First-principles data

At the r2SCAN level, PbCd(BO3)2 (R-3, No. 148) shows a high-frequency dielectric constant ε∞ (r2SCAN) of 4.06. At the r²SCAN+rVV10 level, La2CuSbSe4S (Pnma, No. 62) shows a net magnetic moment μ of 0.00 μB/atom. At the r²SCAN+U level, Ca2Co11O22 (P1, No. 1) (remark: the magnetic order is undecided) shows a net magnetic moment μ of 0.03 μB/atom. According to r²SCAN+rVV10, SiTe2O8 (P2_1, No. 4) has a volume per atom of 10.6 Å^3/atom.